Simulation summary

Within r2SCAN-D4/SMD//B3LYP-D4, the aqueous cleavage of the Si-N bond of Si(NHSiH3)(NH2)2-NH2 (a cluster model of silicon nitride) by two HF (3 further explicit waters, etchant at 1 mol/L, its parts already together, associative path) (remark: this method missed its lab check) is found to have a ΔG(TS3) vs. separated reactants (Si–O formation, H transfer, 25 °C) of -43.8 kJ mol⁻¹, a G(INT4, adduct) − G(separated reactants) at 25 °C of -73.0 kJ mol⁻¹, a Gibbs energy change from the separated reactants to the fifth intermediate (adduct) at 25 °C of -63.6 kJ mol⁻¹, a Gibbs free energy of the fourth transition state (H transfer) relative to the separated reactants at 25 °C of -63.8 kJ mol⁻¹, a Gibbs free energy of intermediate 6 (adduct) relative to the separated reactants at 25 °C of -124.5 kJ mol⁻¹ and a Gibbs free energy of the fifth transition state (Si–N bond cleavage) relative to the separated reactants at 25 °C of -88.6 kJ mol⁻¹.
The copper-aluminum pair (Cu(i)–Al(Hf)) in monoclinic HfO2 (+1 charge state, S = 1/2, symmetry close to C1) was studied in hybrid DFT (HSE06), where its total net spin on aluminum atoms equals 0.00 electrons, its total net spin on copper atoms equals 0.67 electrons, its total net spin on hafnium atoms equals -0.01 electrons and its total net spin on oxygen atoms equals 0.34 electrons.
one Cr adatom on freestanding perfect 1H-WSe2 monolayer with the in-plane lattice expanded by 2% biaxially was studied in HSE06+rVV10 on r2SCAN+rVV10 geometries (remark: not checked against measurements; assumes that the spin changes freely), where its permeation barrier across the sheet, referenced to the landing site equals 2.06 eV.
Within LAK on r2SCAN geometries, an H atom (neighbours Zn at 1.72 Å (which has 3 O), In at 1.87 Å (3 O); nearest O at 2.65 and 2.77 Å) at an O vacancy with one H 3.3 Å away (charge 0; as H on metal; the missing O was bonded to 1 In and 2 Zn; the metals nearest to the vacant site are In at 2.0 Å, In at 2.0 Å, In at 2.6 Å, In at 2.7 Å and In at 3.8 Å) in In-Zn-O in the amorphous phase (In:Zn at. ratio 2:1) (remark: a learned potential made the glass; it may ionize in a larger cell; this form is never the stable one in HSE06) is found to have an integrated s spin density within the atom's PAW sphere of 0.029 electrons.